First-principles data

Calculations on Ti2CN (space group R-3m) (+4.5% shear strain between [0001] and [11-20]) with PET-OMat-S (machine-learned potential) yield a total energy per atom referenced to zero strain of 11.42 meV per atom and a shear stress τ of 8.257 GPa.
With MACE-MPA-0 (machine-learned potential), we obtain for Sr2RuSnO6 (space group #87) (+0.5% uniaxial strain along [001]) a total energy per atom referenced to zero strain of 0.181 meV per atom and a uniaxial normal stress (compression negative) of 0.876 GPa.
Calculations on Ti3Pt (space group #223) (-1.5% uniaxial strain along [111]) with MEAM (force field) yield a total energy per atom referenced to zero strain of 1.106 meV per atom and a uniaxial normal stress (compression negative) of -1.424 GPa.
With PBE, we obtain for In3AlSb3As (space group #6) (+1.2% uniaxial strain along [010]) a total energy per atom referenced to zero strain of 0.823 meV per atom and a uniaxial normal stress (compression negative) of 0.663 GPa.
Calculations on ordered Hf0.5Zr0.5Se2 (space group #7) (+2% biaxial strain in the (010) plane) with PBE yield a total energy per atom referenced to zero strain of 7.195 meV per atom and a mean in-plane stress (negative in compression) of 2.531 GPa.
Calculations on α-cristobalite SiO2 (+1% uniaxial strain along [110]) with PBE (remark: doubtful: the reference from which the result counts may be unsound) yield a total energy per atom referenced to zero strain of 0.326 meV per atom and a uniaxial normal stress (compression negative) of 0.498 GPa.
Calculations on AlBN2 (space group #160) (+1% uniaxial strain along [0001]) with PET-MAD-S 1.6+D3(BJ) (machine-learned potential) yield a total energy per atom referenced to zero strain of 1.738 meV per atom and a uniaxial normal stress (compression negative) of 6.862 GPa.
With rigid-ion Morse (force field), we obtain for ordered Mg0.5Zn0.5O (space group #115) (-1.5% biaxial strain in the (001) plane) a total energy per atom referenced to zero strain of 1.266 meV per atom and a mean in-plane stress (negative in compression) of -1.186 GPa.
Calculations on tetragonal HfO2 (+3% uniaxial strain along [100]) with PBE yield a total energy per atom referenced to zero strain of 6.220 meV per atom and a uniaxial normal stress (compression negative) of 5.793 GPa.
Calculations on alpha-WO3 (space group #129) (+1.6% biaxial strain in the (001) plane, other dimensions held) with WC yield a total energy per atom referenced to zero strain of 12.43 meV per atom and a mean in-plane stress (negative in compression) of 8.596 GPa.
Calculations on NaHSeO4 (space group #14) (+1.2% uniaxial strain along [001]) with PBE yield a total energy per atom referenced to zero strain of 0.109 meV per atom and a uniaxial normal stress (compression negative) of 0.288 GPa.
With rigid-ion Morse (force field), we obtain for GeSi2O6 (space group #5) (-2% uniaxial strain along [100]) a total energy per atom referenced to zero strain of 0.990 meV per atom and a uniaxial normal stress (compression negative) of -1.127 GPa.
With MACE-MPA-0 (machine-learned potential), we obtain for Sn3PO4F3 (space group #146) (+0.8% uniaxial strain along [1-100]) a total energy per atom referenced to zero strain of 0.078 meV per atom and a uniaxial normal stress (compression negative) of 0.163 GPa.
With PET-OMAD-S+D3(BJ) (machine-learned potential), we obtain for PbZrO3 (space group #38) (+2.25% shear strain between [001] and [010]) a total energy per atom referenced to zero strain of 0.874 meV per atom and a shear stress τ of 0.829 GPa.
With PBE+D3(BJ), we obtain for MgGeN2 (space group #156) (+0.5% biaxial strain in the (0001) plane) a total energy per atom referenced to zero strain of 0.534 meV per atom and a mean in-plane stress (negative in compression) of 1.559 GPa.
With r2SCAN, we obtain for LiBiI4 (space group Imma) (-1% biaxial strain in the (001) plane) a total energy per atom referenced to zero strain of 0.632 meV per atom and a mean in-plane stress (negative in compression) of -0.236 GPa.
Calculations on RbLaS2 (space group R-3m) (-1% biaxial strain in the (0001) plane) with PBE yield a total energy per atom referenced to zero strain of 1.741 meV per atom and a mean in-plane stress (negative in compression) of -0.853 GPa.
With MEAM (force field), we obtain for hcp Ti (+2.4% biaxial strain in the (0001) plane) a total energy per atom referenced to zero strain of 11.05 meV per atom and a mean in-plane stress (negative in compression) of 3.985 GPa.
With PET-OMAD-S (machine-learned potential), we obtain for Ag (space group #166) (-3% uniaxial strain along [1-100]) a total energy per atom referenced to zero strain of 6.166 meV per atom and a uniaxial normal stress (compression negative) of -3.607 GPa.
With PBEsol, we obtain for HfZrCN (space group P-6m2) (-3% biaxial strain in the (0001) plane, other dimensions held) (remark: doubtful: it includes the strain energy of another functional's geometry) a total energy per atom referenced to zero strain of 12.34 meV per atom.
With GFN1-xTB (tight binding), we obtain for InGa2Al2P5 (space group #160) (-3% biaxial strain in the (11-20) plane) a total energy per atom referenced to zero strain of 18.21 meV per atom and a mean in-plane stress (negative in compression) of -4.362 GPa.
With r²SCAN+rVV10, we obtain for GeSnS3Se (space group P3m1) (-1.5% biaxial strain in the (0001) plane) a total energy per atom referenced to zero strain of 5.535 meV per atom and a mean in-plane stress (negative in compression) of -2.648 GPa.
Calculations on B2 NiAl (+1.2% uniaxial strain along [001]) with EAM (force field) yield a total energy per atom referenced to zero strain of 0.311 meV per atom and a uniaxial normal stress (compression negative) of 0.723 GPa.
Calculations on zinc blende InAs (+2% biaxial strain in the (110) plane) with PBE yield a total energy per atom referenced to zero strain of 6.347 meV per atom and a mean in-plane stress (negative in compression) of 1.884 GPa.